At the PBE0-D3(BJ)/SMD//B3LYP-D4 level, H3PO4-mediated aqueous Si–O bond hydrolysis in the Si(NH2)3-OSiH3 cluster model of SiO_xN_y (3 further explicit waters, etchant at 1 mol/L, associative path) (remark: this method missed its lab check; the change with temperature is unreliable; probably overstates the barrier, as another protonated group would leave first) shows a log10 of the Eyring rate constant per bond (s⁻¹) at 80 °C and 1 M etchant of -1.7 and a log10 of the Eyring rate constant per bond (s⁻¹) at 160 °C and 1 M etchant of 1.0. According to PBE0-D3(BJ)/SMD//B3LYP-D4, Si–Si bond scission by HF2⁻ in water for the silicon model cluster SiH2(OH)–SiH3 (3 further explicit waters, etchant at 1 mol/L, associative path) (remark: this method missed its lab check; the change with temperature is unreliable) has a log10 of the Eyring rate constant per bond (s⁻¹) at 80 °C and 1 M etchant of 2.0. According to r2SCAN-D4/SMD//B3LYP-D4, the reaction Si(OH)3-OH + H2O (Si–O cleavage, aq) (3 further explicit waters, in pure water, associative path) (remark: this method missed its lab check; the change with temperature is unreliable) has a decadic logarithm of the Eyring–Polanyi rate per bond in s⁻¹ at 80 °C in neat water of -0.5 and a decadic logarithm of the Eyring–Polanyi rate per bond in s⁻¹ at 160 °C in neat water of 0.2. According to PBE0-D3(BJ)/SMD//B3LYP-D4, the aqueous cleavage of the Si-O bond of Si(OH)2-O in the ring Si(OH)2O(Si(OH)2O) (a cluster model of strained SiO2) by H3PO4 (3 further explicit waters, etchant at 1 mol/L, associative path) (remark: this method missed its lab check; the change with temperature is unreliable) has a log10 of the Eyring rate constant per bond (s⁻¹) at 80 °C and 1 M etchant of 9.2 and a log10 of the Eyring rate constant per bond (s⁻¹) at 160 °C and 1 M etchant of 8.1.